First-principles data

| Compound | Case | Theory | Remark | Result |
|---|---|---|---|---|
| low-density non-crystalline InGaZnO4 (mass density 5.24 g/cm³) | nearest metal to an H on metal at an O vacancy holding one H (charge +1) | LAK ΔSCF on r2SCAN geometries | not checked against measurements; a learned potential made the glass; without the cell's charged background, about 0.2 eV higher per unit of positive charge; some sites include a lasting rearrangement of the glass | core-level In 3d binding-energy shift (relative to its element's mean in the defect-free film, mean over 4 sites where that is In) 0.13 eV; core-level In 3d binding-energy shift (relative to its element's mean in the defect-free film, lowest of 4 sites where that is In) -0.07 eV; core-level In 3d binding-energy shift (relative to its element's mean in the defect-free film, highest of 4 sites where that is In) 0.46 eV |
| amorphous In-Zn oxide (In:Zn = 2:1) | metal with a share of the trapped electrons at interstitial H (charge -1; with two electrons trapped on metals) | r2SCAN ΔSCF | not checked against measurements; a learned potential made the glass; without the cell's charged background, about 0.2 eV higher per unit of positive charge; most sites may ionize in a larger cell; some sites aren't minima in HSE06; most sites include a lasting rearrangement of the glass; most sites are probably less stable than at charge +1 | core-level In 3d binding-energy shift (relative to its element's mean in the defect-free film, mean over 13 sites where that is In) -0.36 eV; core-level In 3d binding-energy shift (relative to its element's mean in the defect-free film, lowest of 13 sites where that is In) -0.71 eV; core-level In 3d binding-energy shift (relative to its element's mean in the defect-free film, highest of 13 sites where that is In) -0.01 eV; core-level In 3d binding-energy shift (relative to its element's mean in the defect-free film, mean over the 3 sites where it's bonded to 3 O) -0.09 eV; core-level In 3d binding-energy shift (relative to its element's mean in the defect-free film, mean over the 6 sites where it's bonded to 4 O) -0.43 eV; core-level In 3d binding-energy shift (relative to its element's mean in the defect-free film, mean over the 4 sites where it's bonded to 5 O) -0.46 eV |
| In-Zn-O in the amorphous phase (In:Zn at. ratio 1:1) | metal with a share of the trapped electrons at an O vacancy (charge 0) | HSE06 ΔSCF on r2SCAN geometries | not checked against measurements; a learned potential made the glass; some sites may ionize in a larger cell; some sites aren't minima in HSE06; some sites include a lasting rearrangement of the glass | core-level In 3d binding-energy shift (relative to its element's mean in the defect-free film, mean over 15 sites where that is In) -0.22 eV; core-level In 3d binding-energy shift (relative to its element's mean in the defect-free film, lowest of 15 sites where that is In) -0.78 eV; core-level In 3d binding-energy shift (relative to its element's mean in the defect-free film, highest of 15 sites where that is In) 0.19 eV; scatter (1σ) of the core-level In 3d binding-energy shift (over 15 sites where that is In) 0.23 eV; core-level In 3d binding-energy shift (relative to its element's mean in the defect-free film, mean over the 5 sites where it's bonded to 3 O) -0.17 eV; core-level In 3d binding-energy shift (relative to its element's mean in the defect-free film, mean over the 6 sites where it's bonded to 4 O) -0.23 eV |
| zinc-blende indium phosphide | native indium interstitial (In_i), charge +1, atom: In with 4 P at 2.69 to 2.70 Å and 6 In at 3.09 to 3.10 Å, part of the defect | HSE06 ΔSCF on r2SCAN geometries | such values missed their lab check, which had only other elements; one k-point can split like atoms by about 0.3 eV | core-level In 3d binding-energy shift (relative to the perfect crystal) -0.05 eV |
| amorphous phase of In-Ga-Zn-O with 5:1:3 cation stoichiometry | In atom (neighbours O at 2.07, 2.18, 2.19, 2.29 and 2.47 Å; H at 1.83 Å; nearest metal Zn at 2.86 Å; 1.83 Å from the defect) at interstitial H (charge -1; as H on metal; nearest metals In at 1.8 Å, Zn at 1.9 Å, In at 2.3 Å, Ga at 2.5 Å and Zn at 3.4 Å) | r2SCAN ΔSCF | not checked against measurements; a learned potential made the glass; usually not the lowest form at this charge; without the cell's charged background, about 0.2 eV higher per unit of positive charge | core-level In 3d binding-energy shift (relative to its element's mean in the defect-free film) 0.02 eV |
| amorphous phase of In-Ga-Zn-O with 1:2:1 cation stoichiometry | In atom (with a share of the trapped electrons; neighbours O at 2.11, 2.13, 2.31 and 2.50 Å; nearest metal In at 2.92 Å; 2.64 Å from the defect) at interstitial H (charge -1; as a hydroxyl; nearest metals In at 2.5 Å, In at 2.6 Å, In at 2.6 Å, Ga at 2.9 Å and In at 3.0 Å) | LAK ΔSCF on r2SCAN geometries | not checked against measurements; a learned potential made the glass; it may ionize in a larger cell; metals trap two of the electrons, and in HSE06 such forms are almost never as stable as charge +1; includes a lasting rearrangement of the glass; without the cell's charged background, about 0.2 eV higher per unit of positive charge | core-level In 3d binding-energy shift (relative to its element's mean in the defect-free film) -0.49 eV |
| amorphous phase of In-Ga-Zn-O with 4:2:3 cation stoichiometry | In atom (neighbours O at 2.08, 2.09, 2.17, 2.24, 2.37 and 2.40 Å; nearest metal In at 3.01 Å), defect-free quenched configuration #2 | LAK ΔSCF on r2SCAN geometries | not checked against measurements; a learned potential made the glass | core-level In 3d binding-energy shift (relative to its element's mean in the defect-free film) 0.21 eV |
| amorphous phase of In-Ga-Zn-O with 2:1:1 cation stoichiometry | In atom (with a share of the trapped electrons; neighbours O at 2.11, 2.22, 2.23 and 2.42 Å; nearest metal Zn at 2.56 Å; 2.94 Å from the defect) at an O vacancy holding one H (charge -1; as H on metal; the missing O was bonded to 2 In and 2 Zn; nearest metals Zn at 1.5 Å, Zn at 2.1 Å, In at 2.5 Å, In at 2.5 Å and In at 2.9 Å) | LAK ΔSCF on r2SCAN geometries | not checked against measurements; a learned potential made the glass; it may ionize in a larger cell; metals trap two of the electrons, and in HSE06 such forms are almost never as stable as charge +1; includes a lasting rearrangement of the glass; without the cell's charged background, about 0.2 eV higher per unit of positive charge | core-level In 3d binding-energy shift (relative to its element's mean in the defect-free film) -0.32 eV |
| amorphous In-Ga oxide (In:Ga = 2:1) | In atom (neighbours O at 2.09, 2.10, 2.17 and 2.26 Å; H at 1.77 Å; nearest metal In at 3.24 Å; 1.77 Å from the defect) at an O vacancy holding one H (charge +1; as H on metal; the missing O was bonded to 2 In and 1 Ga; nearest metals In at 1.9 Å, In at 2.1 Å, Ga at 2.6 Å, Ga at 3.1 Å and Ga at 3.3 Å) | r2SCAN ΔSCF | not checked against measurements; a learned potential made the glass; without the cell's charged background, about 0.2 eV higher per unit of positive charge | core-level In 3d binding-energy shift (relative to its element's mean in the defect-free film) 0.08 eV |
| amorphous HfO2 on an amorphous In2O3 substrate | In atom (bonded to 4 O at 2.06 to 2.31 Å and 1 N at 2.13 Å; bonded to the added N; 2.4 Å into the amorphous In2O3 from the interface) at an O vacancy with added NH (charge +2; 1.3 Å into the amorphous In2O3 from the interface) in a stack | PBEsol ΔSCF on HSE06 geometries | atoms' shifts narrowly missed their lab check; one small model of the interface; includes a wider rearrangement of the stack | core-level In 3d binding-energy shift (relative to the mean line inside the amorphous In2O3 without the defect) 0.03 eV; initial-state part of the In 3d shift (relative to the mean line inside the amorphous In2O3 without the defect) 0.05 eV; final-state (screening) part of the In 3d shift (relative to the mean line inside the amorphous In2O3 without the defect) -0.02 eV |
| amorphous In2O3 | In atom (neighbours O at 2.05, 2.14, 2.19, 2.20 and 2.54 Å; H at 1.86 Å; nearest metal In at 3.13 Å; 1.86 Å from the defect) at interstitial H (charge -1; as H on metal; nearest metals In at 1.9 Å, In at 1.9 Å, In at 2.7 Å, In at 2.7 Å and In at 3.4 Å) | LAK ΔSCF on r2SCAN geometries | not checked against measurements; a learned potential made the glass; usually not the lowest form at this charge; includes a lasting rearrangement of the glass; without the cell's charged background, about 0.2 eV higher per unit of positive charge | core-level In 3d binding-energy shift (relative to its element's mean in the defect-free film) -0.46 eV |
| amorphous phase of In-Ga-Zn-O with 2:1:2 cation stoichiometry | nearest metal to an H on metal at an O vacancy holding one H (charge -1; with two electrons trapped on metals) | r2SCAN ΔSCF | not checked against measurements; a learned potential made the glass; without the cell's charged background, about 0.2 eV higher per unit of positive charge; most sites may ionize in a larger cell; some sites aren't minima in HSE06; some sites include a lasting rearrangement of the glass; most sites are probably less stable than at charge +1 | core-level In 3d binding-energy shift (relative to its element's mean in the defect-free film, mean over 5 sites where that is In) -0.09 eV; core-level In 3d binding-energy shift (relative to its element's mean in the defect-free film, lowest of 5 sites where that is In) -0.26 eV; core-level In 3d binding-energy shift (relative to its element's mean in the defect-free film, highest of 5 sites where that is In) 0.19 eV |
| amorphous In-Ga-Zn oxide (In:Ga:Zn = 2:2:1) | In atom (neighbours O at 2.07, 2.11, 2.11, 2.22 and 2.22 Å; nearest metal Ga at 3.27 Å; 2.59 Å from the defect) at interstitial H (charge +1; as a hydroxyl; nearest metals In at 2.6 Å, In at 2.8 Å, In at 2.9 Å, In at 3.0 Å and Ga at 3.1 Å) | LAK ΔSCF on r2SCAN geometries | not checked against measurements; a learned potential made the glass; without the cell's charged background, about 0.2 eV higher per unit of positive charge | core-level In 3d binding-energy shift (relative to its element's mean in the defect-free film) 0.42 eV |
| amorphous phase of In-Ga-Zn-O with 3:1:1 cation stoichiometry | In atom (with a share of the trapped electrons; neighbours O at 2.19, 2.20, 2.23 and 2.24 Å; nearest metal In at 2.99 Å; 1.92 Å from the defect) at an O vacancy holding one H (charge -1; as H on metal; the missing O was bonded to 3 In; nearest metals In at 1.8 Å, In at 1.9 Å, In at 2.1 Å, Ga at 3.5 Å and In at 3.7 Å) | r2SCAN ΔSCF | not checked against measurements; a learned potential made the glass; it may ionize in a larger cell; metals trap two of the electrons, and in HSE06 such forms are almost never as stable as charge +1; without the cell's charged background, about 0.2 eV higher per unit of positive charge | core-level In 3d binding-energy shift (relative to its element's mean in the defect-free film) -0.48 eV |
| amorphous phase of In-Ga-Zn-O with 10:1:1 cation stoichiometry | In atom (with a share of the trapped electrons; neighbours O at 2.21, 2.22, 2.22 and 2.29 Å; nearest metal Zn at 3.04 Å; 1.96 Å from the defect) at an O vacancy (charge 0; the missing O was bonded to 3 In; nearest metals In at 2.0 Å, In at 2.1 Å, In at 2.3 Å, In at 2.9 Å and Zn at 3.2 Å) | LAK ΔSCF on r2SCAN geometries | not checked against measurements; a learned potential made the glass; it may ionize in a larger cell | core-level In 3d binding-energy shift (relative to its element's mean in the defect-free film) -0.05 eV |
| In-Ga-O in the amorphous phase (In:Ga at. ratio 3:1) | In atom (with a share of the trapped electrons; neighbours O at 2.20, 2.24 and 2.30 Å; nearest metal In at 2.89 Å; 1.87 Å from the defect) at an O vacancy (charge 0; the missing O was bonded to 4 In; nearest metals In at 1.9 Å, In at 2.1 Å, In at 2.3 Å, In at 3.0 Å and Ga at 3.2 Å) | r2SCAN ΔSCF | not checked against measurements; a learned potential made the glass; it may ionize in a larger cell | core-level In 3d binding-energy shift (relative to its element's mean in the defect-free film) -0.52 eV |
| amorphous Al2O3 on an amorphous InGaZnO4 substrate | In atom (bonded to 5 O at 2.14 to 2.22 Å; 0.6 Å into the amorphous Al2O3 from the interface) in a stack | PBEsol ΔSCF on HSE06 geometries | atoms' shifts narrowly missed their lab check; one small model of the interface; the band offset between the layers probably has the wrong sign | core-level In 3d binding-energy shift (relative to the mean line inside the amorphous InGaZnO4) 0.14 eV; initial-state part of the In 3d shift (relative to the mean line inside the amorphous InGaZnO4) -0.05 eV; final-state (screening) part of the In 3d shift (relative to the mean line inside the amorphous InGaZnO4) 0.19 eV |
| amorphous HfO2 on an amorphous In3GaZn2O8 substrate | In atom (bonded to 6 O at 2.12 to 2.27 Å; 6.6 Å into the amorphous In3GaZn2O8 from the interface) in a stack | HSE06 ΔSCF | atoms' shifts narrowly missed their lab check; one small model of the interface | core-level In 3d binding-energy shift (relative to the mean line inside the amorphous In3GaZn2O8) -0.42 eV |
| amorphous phase of In-Ga-Zn-O with 4:1:1 cation stoichiometry | In atom (neighbours O at 2.16, 2.18, 2.32, 2.33 and 2.38 Å; H at 1.75 Å; nearest metal In at 3.20 Å; 1.75 Å from the defect) at interstitial H (charge -1; as H on metal; nearest metals In at 1.7 Å, In at 2.1 Å, In at 3.1 Å, Ga at 3.2 Å and Ga at 3.4 Å) | LAK ΔSCF on r2SCAN geometries | not checked against measurements; a learned potential made the glass; usually not the lowest form at this charge; without the cell's charged background, about 0.2 eV higher per unit of positive charge | core-level In 3d binding-energy shift (relative to its element's mean in the defect-free film) 0.05 eV |
| amorphous phase of In-Ga-Zn-O with 2:3:1 cation stoichiometry | In atom (neighbours O at 2.09, 2.14, 2.14, 2.24, 2.30 and 2.41 Å; nearest metal Ga at 3.12 Å), defect-free quenched configuration #2 | LAK ΔSCF on r2SCAN geometries | not checked against measurements; a learned potential made the glass | core-level In 3d binding-energy shift (relative to its element's mean in the defect-free film) -0.07 eV |
| amorphous In-Ga oxide (In:Ga = 1:2) | In atom (with a share of the trapped electrons; neighbours O at 2.14, 2.24, 2.37, 2.41 and 2.47 Å; nearest metal In at 2.72 Å; 2.52 Å from the defect) at an O vacancy holding one H (charge -1; as H on metal; the missing O was bonded to 2 In and 2 Ga; nearest metals Ga at 1.9 Å, Ga at 2.4 Å, In at 2.5 Å, In at 2.6 Å and In at 2.7 Å) | LAK ΔSCF on r2SCAN geometries | not checked against measurements; a learned potential made the glass; metals trap two of the electrons, and in HSE06 such forms are almost never as stable as charge +1; without the cell's charged background, about 0.2 eV higher per unit of positive charge | core-level In 3d binding-energy shift (relative to its element's mean in the defect-free film) 0.08 eV |
| amorphous phase of In-Ga-Zn-O with 5:1:6 cation stoichiometry | In atom (neighbours O at 2.12, 2.15, 2.17 and 2.26 Å; H at 1.85 Å; nearest metal Zn at 3.14 Å; 1.85 Å from the defect) at an O vacancy holding two H (charge 0; as two H on metals; the missing O was bonded to 1 In, 1 Ga and 1 Zn; nearest metals Zn at 1.9 Å, Ga at 1.9 Å, In at 2.3 Å, Zn at 3.4 Å and Zn at 3.5 Å) | HSE06 ΔSCF on r2SCAN geometries | not checked against measurements; a learned potential made the glass | core-level In 3d binding-energy shift (relative to its element's mean in the defect-free film) 0.13 eV |
| amorphous Al2O3 on an amorphous In3GaZn2O8 substrate | In atom (bonded to 5 O at 2.05 to 2.20 Å; 3.5 Å from the defect's centre; 6.6 Å into the amorphous In3GaZn2O8 from the interface) at an O vacancy with added 2 H (charge +4; 5.7 Å into the amorphous In3GaZn2O8 from the interface) in a stack | PBEsol ΔSCF on HSE06 geometries | atoms' shifts narrowly missed their lab check; one small model of the interface; includes a wider rearrangement of the stack; the passivant doesn't stay bonded at the defect; the defect has rebonded away from its first site | core-level In 3d binding-energy shift (relative to the mean line inside the amorphous In3GaZn2O8 without the defect) 1.07 eV; initial-state part of the In 3d shift (relative to the mean line inside the amorphous In3GaZn2O8 without the defect) 1.08 eV; final-state (screening) part of the In 3d shift (relative to the mean line inside the amorphous In3GaZn2O8 without the defect) -0.01 eV |
| amorphous HfO2 on an amorphous InGa3Zn2O8 substrate | In atom (bonded to 5 O at 2.06 to 2.36 Å; 6.0 Å into the amorphous InGa3Zn2O8 from the interface) in a stack | PBEsol ΔSCF on HSE06 geometries | atoms' shifts narrowly missed their lab check; one small model of the interface | core-level In 3d binding-energy shift (relative to the mean line inside the amorphous InGa3Zn2O8) 0.19 eV; initial-state part of the In 3d shift (relative to the mean line inside the amorphous InGa3Zn2O8) 0.21 eV; final-state (screening) part of the In 3d shift (relative to the mean line inside the amorphous InGa3Zn2O8) -0.02 eV |